DFT results

- Sn3VMo3SbO16 (#35): r2SCAN (remark: the magnetic order is undecided) site magnetic moment (max.) 1.50 μ_B, magnetisation μ_0M 0.14 T, magnitude of the spin polarization at the Fermi level 25 %, energy by which FM order is favored over the best competing order -22 meV per magnetic atom
- FeCo8 (#162): r2SCAN site magnetic moment (max.) 2.88 μ_B, magnetisation μ_0M 2.06 T, magnitude of the spin polarization at the Fermi level 62 %, energy by which FM order is favored over the best competing order 123 meV per magnetic atom
- SrV2As2O8 (#100): r2SCAN+U site magnetic moment (max.) 0.71 μ_B, magnetisation μ_0M 0.00 T, energy by which FM order is favored over the best competing order -5 meV per magnetic atom
- NiTi2S4 (#12): r2SCAN site magnetic moment (max.) 0.85 μ_B, magnetisation μ_0M 0.02 T, magnitude of the spin polarization at the Fermi level 55 %
- Mn5FeCr6N12 (Cm): r2SCAN site magnetic moment (max.) 3.28 μ_B, magnetisation μ_0M 0.00 T, magnitude of the spin polarization at the Fermi level 0.00 %, energy by which FM order is favored over the best competing order -122 meV per magnetic atom
- MgFeSi2Te2 (C2/m): r2SCAN (remark: the magnetic order is undecided) site magnetic moment (max.) 0.13 μ_B, magnetisation μ_0M 0.01 T, magnitude of the spin polarization at the Fermi level 13 %, energy by which FM order is favored over the best competing order 0.9 meV per magnetic atom
- Cu7TiTa7TcN16 (#12): r2SCAN site magnetic moment (max.) 2.17 μ_B, magnetisation μ_0M 0.00 T, energy by which FM order is favored over the best competing order -31 meV per magnetic atom
- Cr5Te6 (#148): r2SCAN site magnetic moment (max.) 3.70 μ_B, magnetisation μ_0M 0.77 T, magnitude of the spin polarization at the Fermi level 100 %, energy by which FM order is favored over the best competing order 74 meV per magnetic atom; vs experiment: Cr5Te6 (phase not stated): ordered moment = 2.7 μB (for Cr, neutron diffraction)
- Sr7Y5Os4O24 (P1): r2SCAN site magnetic moment (max.) 1.27 μ_B, magnetisation μ_0M 0.00 T, magnitude of the spin polarization at the Fermi level 2 %, energy by which FM order is favored over the best competing order -18 meV per magnetic atom
- FeAsO3 (C2/m): r2SCAN+U site magnetic moment (max.) 3.81 μ_B, magnetisation μ_0M 0.00 T, energy by which FM order is favored over the best competing order -30 meV per magnetic atom
- Ba3Nb32VO56 (#1): r2SCAN (remark: the magnetic order is undecided) site magnetic moment (max.) 1.83 μ_B, magnetisation μ_0M 0.03 T
- CuIr7O17 (#2): r2SCAN site magnetic moment (max.) 0.62 μ_B, magnetisation μ_0M 0.00 T, magnitude of the spin polarization at the Fermi level 5 %